DFT results

The C_Si–Al_Si center in alpha-quartz SiO₂ (charge +1, spin 1, about C1 symmetry, nucleus: C with 3 O at 1.25 to 1.29 Å, part of the defect, 2.52 Å from the atom with the most spin) was studied in r²SCAN on HSE06 geometries, where its integrated spin magnetization in the atom's Voronoi volume equals -0.002 electrons. An O atom (bonded to H and C; donating an H bond to O) of intact adsorbed HCOOH on bare (101) surface of anatase TiO₂ (coverage 0.86 per nm²) was studied in r²SCAN ΔSCF on r²SCAN+rVV10 geometries, where its O 1s XPS binding energy referred to the vacuum level of the surface before adsorption and calibrated to a single measured peak equals 539.18 eV, its O 1s relative binding energy (substrate line set to zero) equals 3.60 eV, its initial-state component of the O 1s binding energy shift with respect to the substrate line equals 1.48 eV and its final-state component of the O 1s CLS (referenced to the substrate line) equals 2.12 eV. Within TASK, N_O defect near the interface between amorphous HfO₂ and the amorphous InGa₃Zn₂O₈ beneath it (6.4 Å into the amorphous InGa3Zn2O8 from interface 1) (remark: one site in one model; the same calculation in HSE06 missed its lab check) is found to have a (0/-1) charge transition level above the a-InGa₃Zn₂O₈ VBM of 1.04 eV. Within HSE06 hybrid DFT, Hg_Ga in β-Ga₂O₃ (in its lowest form at each charge) (remark: not checked against measurements) is found to have a relaxation volume at charge +1, Fermi level at the top of the valence band of 9.5 Å^3 and a relaxation volume at charge +1, Fermi level at the bottom of the conduction band of 16.9 Å^3. Within RPBE//rev-vdW-DF2, the reaction 3/4 [AlH(CH3)2]2(g) + 1/2 [RhCl3]2(g) → Rh(s) + 3/2 Al(CH3)Cl2(g) + 3/2 CH4(g) (remark: this method missed its lab check, putting depositions too far uphill) is found to have a ΔE_elec of reaction of -5.43 eV, a reaction free energy at 200 °C with each gas at 1 bar of -6.38 eV, a reaction free energy at 300 °C with each gas at 1 bar of -6.58 eV and a reaction free energy at 400 °C with each gas at 1 bar of -6.78 eV. Within rev-vdW-DF2, a 5-atom Bi cluster on monolayer WSe2 (lowest form found, unreacted with the surface) (remark: the same calculation in r2SCAN+rVV10 missed its lab check) is found to have a per-atom dissociation energy of the supported cluster into isolated adatoms of 1.94 eV, a reaction energy for cluster(N) → cluster(N−1) + isolated adatom, all adsorbed of 1.44 eV, a per-atom atomization energy of the supported cluster, to free atoms and the bare surface of 2.28 eV and a fragmentation energy, N → 3 + 2 atoms, both fragments adsorbed of 2.14 eV. Within r2SCAN meta-GGA, Mgᵢ in SnZn₂O₄ [#91] (remark: the guest may have taken a host atom's site) is found to have a nearest-neighbour Mg–O distance, charge state +2 of 2.03 angstrom. Within r2SCAN meta-GGA, Cᵢ in wurtzite AlN (charge -2, atom: Al with 1 C at 1.80 Å and 3 N at 1.89 to 1.92 Å, 1.8 Å from the defect) is found to have an Al Bader charge q (ground state) of 2.35 e and a change in Al Bader charge relative to the perfect crystal of -0.05 e. Within r2SCAN meta-GGA, an O vacancy (charge +1; the missing O was bonded to 2 In and 2 Zn; nearest metals In at 1.9 Å, In at 2.3 Å, Zn at 2.3 Å, Zn at 2.4 Å and Zn at 3.4 Å) in a-In–Ga–Zn–O with cation ratio In:Ga:Zn = 1:3:2 (remark: not checked against measurements; a learned potential made the glass; this form is never the stable one in HSE06) is found to have a standard deviation of the full EPR spectrum due to In, Ga and H hyperfine splittings of 381.6 mT, a root-mean-square width of the entire electron spin resonance spectrum arising from indium, gallium and hydrogen hyperfine interactions (neglecting the nucleus that broadens it most) of 53.5 mT and a spin-density participation ratio normalised to a cell of about 170 atoms of 0.051. Within RPBE//rev-vdW-DF2, BBr adsorbed on Mo(110) (remark: the same calculation in rev-vdW-DF2 missed its lab check) is found to have an E_f [BH₃(g)/HBr(g)/H₂(g) reference] of -1.88 eV. Within r2SCAN meta-GGA, the asymmetric 70° grain boundary (1 0 1)/(-5 -1 -2) in Os2Al3-type Ru2Al3 is found to have a circumradius of the largest empty Delaunay sphere through the nuclei of 2.18 angstrom. Cr on Zn's site in zinc-blende ZnSe [F-43m] was studied in r2SCAN meta-GGA, where its nearest-neighbour Cr–Se distance, charge state -1 equals 2.53 angstrom and its displacement of Cr from the lattice site in charge state -1 equals 0.01 angstrom.